DFT results

Task: estimate the r2SCAN+rVV10 result for Ca4Be2As2S3 (P-3m1).
Answer: E_f -1.7 eV/atom

Task: estimate the r2SCAN result for Fe4CoIr3 (Im-3m).
Answer: E_f -0.2 eV/atom

Task: estimate the r2SCAN+rVV10 result for AgLaSb2O5 (P-1).
Answer: E_f -2.0 eV/atom

Q: What does r2SCAN+rVV10 give for W2InYN6 (P21/m)?
A: The E_f is -0.8 eV/atom.

Q: What does HSE06 give for LiWSbO6 (Pbcn)?
A: The E_f is -1.9 eV/atom.

Q: What does r2SCAN+U give for Hf2NiO6 (P321)?
A: The E_f is -2.8 eV/atom.

Q: What does r2SCAN give for Be2B2O5 (C2)?
A: The E_f is -2.7 eV/atom.

Task: estimate the r2SCAN result for TlGeSe3 (Cc).
Answer: E_f -0.4 eV/atom

Q: What does r2SCAN+rVV10 give for GeWTe3 (P-1)?
A: The E_f is -0.1 eV/atom.

Task: estimate the r2SCAN+rVV10 result for WAsO4 (C2/m).
Answer: E_f -1.9 eV/atom

Q: What does r2SCAN+U+rVV10 give for RuNiCl6 (P-31c)?
A: The E_f is -0.8 eV/atom.

Q: What does r2SCAN give for GaMo3O6 (P1)?
A: The E_f is -1.9 eV/atom.

Q: What does r2SCAN give for Be2NiSc (R-3m)?
A: The E_f is -0.3 eV/atom.

Task: estimate the r2SCAN result for Cu5Si2 (C2/m).
Answer: E_f 0.0 eV/atom

Q: What does r2SCAN give for AlMn2Ge (I4/mmm)?
A: The E_f is -0.2 eV/atom.

Q: What does r2SCAN+rVV10 give for Al4P6S18 (C2)?
A: The E_f is -0.6 eV/atom.